compound; case; functional; remark; energy of the transition state less that on the clean surface, both relative to the gas [eV]
reaction IrCp(CO)2* + O* → Ir(cyclo[CCHCHCHCH])(CO)2* + OH* on Ir(111) precovered with 7.4 O per nm²; surface cell area 1.61 nm²; r²SCAN+rVV10//rev-vdW-DF2; "the same calculation in rev-vdW-DF2 missed its lab check on clean surfaces' barriers; it binds differently on the clean surface; the clean surface's cell may differ in width"; 2.27
surface reaction HCOOH* → HCO* + OH* on the (0001) facet of Ru precovered with 1.3 1,3-CHD nm⁻²; 1.59 nm² cell, chd: 1,3-cyclohexadiene; r²SCAN+rVV10//rev-vdW-DF2; "the same calculation in rev-vdW-DF2 missed its lab check on clean surfaces' barriers; the search may have missed a lower arrangement of the layer; the clean surface's cell may differ in width"; 0.00
the reaction Rh(hfac)(CO)2* → Rh(hfac)(CO)* + CO* on Rh(211) precovered with 5.6 NH per nm²; 1.78 nm² cell, hfac: hexafluoroacetylacetonate; rev-vdW-DF2; "this method missed its lab check on clean surfaces' barriers; it binds differently on the clean surface"; 1.28